BaY2TiO6 (space group R3, No. 146) by r2SCAN => volume 13.7 Å3/atom
Cu2MnTiO6 (space group P1, No. 1) by r2SCAN+U (remark: the magnetic order is undecided) => net magnetic moment μ 0.10 μB/atom
Zn3Sc2N4 (space group P63/mmc) by PET-MAD, harmonic, on a structure that the potential relaxed and DFT didn't => minimum optical mode frequency at Γ from a machine-learning force field (MLFF, imaginary modes negative) 52 cm^-1, maximum phonon frequency at Γ from a machine-learned interatomic potential (no NAC) 627 cm^-1, lowest vibrational wavenumber among modes that double the unit cell (machine-learned force field, negative when imaginary) 29 cm^-1, largest imaginary phonon frequency from a machine-learning potential (given as negative, 0 if none) 0 cm^-1, maximum phonon frequency (machine-learning potential) 740 cm^-1, average vibrational frequency calculated with a machine-learned force field 330 cm^-1
Ag2MgO2 (space group P41212) by r2SCAN => density 6.34 g/cm³, signed distance to the hull of all other phases (positive above) 43 meV per atom, E_coh 3.86 eV per atom
ThIrCu (space group Pnma) by r2SCAN => bulk modulus 140 GPa
CaLa2IrO6 (space group R-3, No. 148) by r2SCAN => enthalpy of formation -2.77 eV per atom
In7P5S3 (space group R3m, No. 160) by r2SCAN+rVV10 => bulk modulus 55 GPa
Rb3Fe2GaO6 (space group P21, No. 4) by HSE06 => calculated smallest direct gap 4.63 eV
Sb2SiSe5 (space group P-3m1) by r2SCAN+rVV10 => volume 24.6 Å3/atom
MgBeS2 (space group Pnma) by r2SCAN+rVV10 => density 2.38 g/cm³, signed distance to the hull of all other phases (positive above) 128 meV per atom, E_coh 4.30 eV per atom
V3AlC2 (space group P63/mmc, No. 194) by r2SCAN => net magnetic moment μ 0.00 μB/atom
AlNb3O6 (space group P-62m) by r2SCAN => enthalpy of formation -2.62 eV per atom